* isolated slab with 8 metal-atom layers built from bulk ferroelectric Pca21 HfO2 in the (010) orientation, polar axis c, with 2 H2O taken up on each face per 26 Å² cell: one-shot HSE06 on r2SCAN+rVV10 orbitals and geometries (remark: not checked against measurements; sensitive to the arrangement of H; the k-mesh can miss a band edge) electron affinity (from the bulk band edge, mean of both faces) 1.74 eV